{"formula": "In₃SbSe₆", "sg": "C2/m", "xc": "HSE06 hybrid DFT", "HSE06 conduction-band complexity factor": 1.8, "effective mass m* of electrons along the axis of smallest mass from the HSE06 hybrid functional [m₀]": 0.23, "me* (HSE06, heaviest direction) [m₀]": 4.28, "HSE06 minimum direct CB1–CB2 splitting near the CBM [eV]": 0.02, "assured HSE06 conduction-band complexity factor": 1.8, "assured electron density-of-states effective mass (HSE06) [m₀]": 0.64}
{"formula": "Ag₂SeSiTe₂", "sg": "Cmc2₁", "xc": "HSE06 hybrid DFT", "HSE06 conduction-band complexity factor": 1, "effective mass m* of electrons along the axis of smallest mass from the HSE06 hybrid functional [m₀]": 0.10, "me* (HSE06, heaviest direction) [m₀]": 0.25, "HSE06 minimum direct CB1–CB2 splitting near the CBM [eV]": 0.63, "assured HSE06 conduction-band complexity factor": 1, "assured electron density-of-states effective mass (HSE06) [m₀]": 0.16}
{"formula": "MgCdO2", "sg": "R-3m", "xc": "HSE06 hybrid DFT", "HSE06 conduction-band complexity factor": 1, "effective mass m* of electrons along the axis of smallest mass from the HSE06 hybrid functional [m₀]": 0.25, "me* (HSE06, heaviest direction) [m₀]": 0.28, "assured HSE06 conduction-band complexity factor": 1, "assured electron density-of-states effective mass (HSE06) [m₀]": 0.26, "HSE06 minimum same-k energy spacing from the lowest conduction band to the next near the conduction band minimum (up to 5 eV) [eV]": 4.64}
{"formula": "Ba₂P₂Se₆", "sg": "P2₁/c", "xc": "HSE06 hybrid DFT", "HSE06 conduction-band complexity factor": 3.6, "effective mass m* of electrons along the axis of smallest mass from the HSE06 hybrid functional [m₀]": 0.97, "me* (HSE06, heaviest direction) [m₀]": 1.23, "HSE06 minimum direct CB1–CB2 splitting near the CBM [eV]": 0.02, "assured HSE06 conduction-band complexity factor": 3.6, "assured electron density-of-states effective mass (HSE06) [m₀]": 2.49}